r2SCAN meta-GGA run on BaPt (space group #194), (0001) surface, terminated by Pt over Ba finished: work function = 3.31 eV